Calculated properties

[LAK] Cs3OsS4 (No. 139): magnetic moment per atom = 0.1 Bohr magnetons per atom
[r²SCAN] MnGe4S5 (No. 79), spin-polarized, FM: magnetic moment per atom = 0.5 Bohr magnetons per atom
[BEEF-vdW] Ta3NbFe4Co4Ga4 (No. 215), at p = 4 GPa: magnetic moment per atom = 0.3 Bohr magnetons per atom
[r²SCAN] Rb3Ni2F9 (No. 194): magnetic moment per atom = 0.1 Bohr magnetons per atom